Br-adsorbed Rh(100) (θ = 3.5 Br/nm², initially adsorbate-free surface), 1.15 nm² supercell | r2SCAN+rVV10 (remark: from a provisional projection; its electronic state is in doubt) | mean ICOHP per Br-Rh bond, added Br with 4 Rh neighbors: -1.50 eV | mean ICOBI per Br–Rh bond, added Br with 4 Rh neighbors: 0.23